Crystal & Symmetry & System & Theory & Remark & Result & observed \\
\hline
BeH2O2 & P212121 & Au substituting for Be, 1 in 8 & mBJ & - & M$_{tot}$ per cell 1 Bohr magnetons; largest single-site spin moment (m$_{max}$) 0.540 Bohr magnetons & - \\
AlGa$_2$As$_2$Sb & Pm & - & r²SCAN & - & lattice parameter a 7.140 Å; lattice parameter b 4.122 Å; unit-cell edge length c 10.10 Å & - \\
SnSrS$_2$ & P2$_1$/m & - & PET-OMat-S (machine-learned potential) & - & cell volume per atom 27.0 Å³ per atom & - \\
CaSeO4 & Cmce & - & optB88-vdW & doubtful: it includes the strain energy of another functional's geometry & formation enthalpy -1.63 eV atom⁻¹ & CaSeO4 (phase not stated): formation enthalpy = -1.9171 eV/atom (298 K) \\
VSe$_2$ & - & $\mathrm{Cl_{Se}}$ defect in a sheet, 1 in 24 & GGA-PBEsol & doubtful: the moment doesn't fit the electron count, so bands are partly filled on this k-mesh & M$_{tot}$ per cell 10.68 Bohr magnetons; largest single-site spin moment (m$_{max}$) 0.832 Bohr magnetons & - \\
Ge$_2$ZrF$_8$ & C2/m & $\mathrm{O_{F}}$ defect (site 3 of 3), 1 in 32 & HSE & doubtful: it includes the strain energy of another functional's geometry & substitution energy E$_{sub}$ 2.30 eV & - \\
Bi$_5$Sn$_2$Ba$_4$ & P$\bar{1}$ & $\mathrm{v_{Sn}}^{×}$ defect, 33-atom cell, from the pure elements & BLYP & doubtful: it includes the strain energy of another functional's geometry & energy of formation -0.45 eV & - \\
CaMgIn & P4/nmm & - & DFT-LDA & doubtful & density of states within about 0.2 eV of the Fermi energy 0.459 states/eV per atom & - \\
Zn$_4$Pd$_5$Sc(110) surface & P4/mmm & 9.0 Å film & HISS & - & theoretical energy gap 0.00 eV & - \\
Al$_2$ZnPt$_5$ & Cmmm & $\mathrm{Al_{Zn}}^{×}$ defect, 32-atom cell & r2SCAN+rVV10 & - & density of states within about 0.4 eV of the Fermi energy 0.185 states/eV per atom & - \\
Mo$_7$V$_5$(100) surface & C2/m & 19.4 Å film & r²SCAN & - & γ$_{surf}$ 3.01 J m⁻² & - \\
PdBaP & P$\bar{6}$m2 & - & sX-LDA & - & density of states within about 0.2 eV of the Fermi energy 0.285 states/eV per atom; average Fermi velocity 8.256 10⁵ m/s & - \\